Computed values

At the PBEsol level, BiTeYb2 (R-3m, No. 166) (remark: without LO-TO splitting) shows a maximum zone-center phonon frequency (no LO-TO splitting) of 121 cm⁻¹.

According to HSE06, antifluorite Be2Si (remark: without LO-TO splitting) has a maximum zone-center phonon frequency (no LO-TO splitting) of 451 cm⁻¹.

According to HSE06, As2BaGeO8 (C2/m, No. 12) ((001) in-plane biaxial strain of +1%, no out-of-plane cell relaxation) has a calculated lowest direct band-gap energy E_dir of 5.149 eV, an energy difference ΔE with respect to the unstrained lattice of 1.904 meV/atom and a mean in-plane stress σ∥ (positive = tensile) of 2.115 GPa.

According to r2SCAN, Bi2KMg4Sb (P4/mmm, No. 123) (+2.4% strain applied along the [001] axis) has an atomic volume of 32 Å³ per atom.

According to PET-MAD-S 1.6 (machine-learned potential), ordered AlAs0.25Sb0.75 (P-4m2, No. 115) has a Hill shear modulus of 30.99 GPa, a VRH-averaged elastic modulus E of 78.13 GPa, a c11 of 99.88 GPa, a c12 of 21.72 GPa, a c13 of 40.81 GPa and a c33 of 82.72 GPa.

At the SevenNet-l3i5 (machine-learned potential) level, MoRh2 (Cmcm, No. 63) shows a lowest optical-branch frequency at the BZ center (negative for an imaginary mode) of 88.74 cm⁻¹.

At the HSE06 level, Ti3Au (P4/mmm) (on the lattice of Ti3Cu) (remark: without LO-TO splitting) shows a maximum zone-center phonon frequency (no LO-TO splitting) of 307 cm⁻¹.

According to HISS, NbS5V (Pnma, No. 62) has an atomic volume of 30 Å³ per atom.

At the r2SCAN level, AgCu2Gd3O6 (C2/m, No. 12) shows a Hill shear modulus of 30.78 GPa, a VRH-averaged elastic modulus E of 84.99 GPa, a highest Γ-point phonon frequency of the simulation cell of 645.8 cm⁻¹, a largest atomic spin magnetic moment of 6.909 μB, an E_mix (ref. GdCuO2 and GdAgO2, both R-3m) of 12.61 meV/atom and a ν (Hill average) of 0.381.

At the PBEsol level, TiZnZr (I4mm, No. 107) shows a D(E) averaged from about 0.2 eV below to about 0.2 eV above EF of 1.129 states/eV per atom, an average Fermi velocity of 2.755 10⁵ m/s, a Hill shear modulus of 40.57 GPa, a VRH-averaged elastic modulus E of 108.7 GPa, a c11 of 148.6 GPa and a c12 of 87.75 GPa.

According to HSE06, AuSn2 (Fm-3m) has a D(E) averaged from about 0.2 eV below to about 0.2 eV above EF of 0.488 states/eV per atom.

At the PET-OMAD-S (machine-learned potential) level, OsTeTi (F-43m, No. 216) shows a Hill shear modulus of 33.31 GPa, a VRH-averaged elastic modulus E of 94.26 GPa, a c11 of 231.8 GPa, a c12 of 161.5 GPa, a c44 of 32.14 GPa and a ν (Hill average) of 0.415.